{"formula": "rhombohedral MoMg₃O₆", "sg": "R3̄", "xc": "DFT-r2SCAN", "√⟨u²⟩ per Cartesian component for Mg at 298 K [Å]": 0.080, "√⟨u²⟩ per Cartesian component for Mo at 298 K [Å]": 0.065, "√⟨u²⟩ per Cartesian component for O at 298 K [Å]": 0.080}
{"formula": "CsCu3O2", "sg": "P-3m1", "case": "electrons", "xc": "r2SCAN with spin–orbit coupling", "S at carrier concentration 1e+18 cm⁻³ and T = 300 K [μV K⁻¹]": -570, "S at carrier concentration 1e+19 cm⁻³ and T = 300 K [μV K⁻¹]": -372, "S at carrier concentration 1e+20 cm⁻³ and T = 300 K [μV K⁻¹]": -186, "S at carrier concentration 1e+21 cm⁻³ and T = 300 K [μV K⁻¹]": -71}